r2SCAN+rVV10 gives the reaction B-O + HCl → B-Cl + H-O of one molecule with one B-O bond in BSG (Si30B8O72, B:Si = 4:15) (at one 1.37 Å bond picked for a low product, with the attacked B bonded to 3 O, and the leaving O to 2 B at an angle of 130° to the bond) (remark: the glass is a bond-switching model) a ZPE correction to the energy of the unreacted molecule next to the bond (relative to the free gas and bare glass) of 0.03 eV, a transition-state ΔZPE with respect to the free molecule and the bare glass of -0.01 eV and a reaction-energy zero-point correction ΔZPE (free gas and pristine glass as reference) of 0.14 eV.
r2SCAN+rVV10 gives the reaction W-O + HCl → W-Cl + H-O of one molecule with one W-O bond in WO3 (amorphous) (at one 1.7 Å bond picked for a low transition state, with the attacked W bonded to 5 O, and the leaving O to 1 W) (remark: a learned potential made the glass; its cells are open ones, with large voids) a ZPE correction to the energy of the unreacted molecule next to the bond (relative to the free gas and bare glass) of 0.06 eV.
r2SCAN+rVV10 gives the reaction P=O + H2 → P(H)-OH of one molecule with one P=O bond in borophosphosilicate glass (BPSG) with 3 B and 2 P atoms per 14 Si atoms (Si28B6P4O75 cell) (at one 1.46 Å bond picked for a low transition state, with the attacked P bonded to O at 1.46, O at 1.56, O at 1.57 and O at 1.58 Å, and the double bond's O to 1 P) (remark: the glass is a bond-switching model) a ZPE correction to the energy of the unreacted molecule next to the bond (relative to the free gas and bare glass) of 0.14 eV and a reaction-energy zero-point correction ΔZPE (free gas and pristine glass as reference) of 0.32 eV.
r2SCAN+rVV10 predicts that the reaction Al-O + H2 → Al-H + H-O of one molecule with one Al-O bond in Zr2Al2O7 (amorphous) (at one 2.08 Å bond picked as typical, with the attacked Al bonded to 5 O, and the leaving O to 2 Al and 2 Zr at angles of 91°, 94° and 109° to the bond) (remark: a learned potential made the glass) has a ZPE correction to the energy of the unreacted molecule next to the bond (relative to the free gas and bare glass) of 0.20 eV.